DFT (r2SCAN) run on SrMg3SnN4 (No. 8) finished: elastic shear modulus = 55 GPa, Young's modulus (Y) = 140 GPa
DFT (r2SCAN) run on zircon-type ScVO4 finished: elastic shear modulus = 47 GPa, Young's modulus (Y) = 129 GPa
DFT (r2SCAN) run on Ca3Nb2O8 (No. 88) finished: elastic shear modulus = 58 GPa, Young's modulus (Y) = 151 GPa
r²SCAN+rVV10 run on cubic pyrochlore Sc2Ge2O7 finished: elastic shear modulus = 139 GPa, Young's modulus (Y) = 350 GPa
DFT (r2SCAN) run on ScTiB4 (No. 191) finished: elastic shear modulus = 240 GPa, Young's modulus (Y) = 530 GPa
r²SCAN+U run on CuFe2(PO4)3 (No. 2) finished: elastic shear modulus = 55 GPa, Young's modulus (Y) = 143 GPa
DFT (r2SCAN) run on NbReSi (No. 189) finished: elastic shear modulus = 133 GPa, Young's modulus (Y) = 341 GPa
DFT (r2SCAN) run on Tb4C2N (No. 166) finished: elastic shear modulus = 23 GPa, Young's modulus (Y) = 63 GPa
r²SCAN+U run on GaCrTeO6 (P42nm) finished: elastic shear modulus = 117 GPa, Young's modulus (Y) = 297 GPa
r²SCAN+rVV10 run on RbBS2 (No. 167) finished: elastic shear modulus = 5 GPa, Young's modulus (Y) = 14 GPa
DFT (r2SCAN) run on Sc7Si2Te2 (No. 44) finished: elastic shear modulus = 43 GPa, Young's modulus (Y) = 109 GPa
r²SCAN+U run on MnV2O5 (No. 63) finished: elastic shear modulus = 30 GPa, Young's modulus (Y) = 83 GPa
DFT (r2SCAN) run on BaZrTeO6 (No. 163) finished: elastic shear modulus = 38 GPa, Young's modulus (Y) = 100 GPa
DFT (r2SCAN) run on Mg(SH)I (No. 186) finished: elastic shear modulus = 9 GPa, Young's modulus (Y) = 24 GPa
r²SCAN+U run on GeV2O6 (P-1) finished: elastic shear modulus = 70 GPa, Young's modulus (Y) = 182 GPa
DFT (r2SCAN) run on Ba7Ir6O19 (C2/m) finished: elastic shear modulus = 48 GPa, Young's modulus (Y) = 125 GPa
DFT (r2SCAN) run on kesterite Cu2ZnGeS4 (No. 82) finished: elastic shear modulus = 38 GPa, Young's modulus (Y) = 98 GPa
DFT (r2SCAN) run on FeCo3Al2 (P-3m1) finished: elastic shear modulus = 117 GPa, Young's modulus (Y) = 293 GPa
DFT (r2SCAN) run on SmMn6Ge6 (No. 191) finished: elastic shear modulus = 92 GPa, Young's modulus (Y) = 223 GPa
DFT (r2SCAN) run on SrAl2S4 (No. 66) finished: elastic shear modulus = 25 GPa, Young's modulus (Y) = 63 GPa
DFT (r2SCAN) run on CoPd2 (No. 71) finished: elastic shear modulus = 60 GPa, Young's modulus (Y) = 160 GPa
r²SCAN+D4 run on HgHfS2 (R-3m) finished: elastic shear modulus = 17 GPa, Young's modulus (Y) = 43 GPa
r²SCAN+rVV10 run on Sb2As3Se9 (No. 14) finished: elastic shear modulus = 8 GPa, Young's modulus (Y) = 20 GPa
DFT (r2SCAN) run on ordered Hf0.5Ti1.5N (No. 38) finished: elastic shear modulus = 113 GPa, Young's modulus (Y) = 287 GPa